FrUI<sub>6</sub> (C2) by r2SCAN+U -> largest spin magnetic moment in an atom-centered sphere 1.55 μB